Calculated properties

At the DFT (r2SCAN) level, a (112) slab of CaPdAgGe2 (I-4m2, #119) (outermost layer Ge, subsurface CaPdAg) shows a work function of 4.25 eV.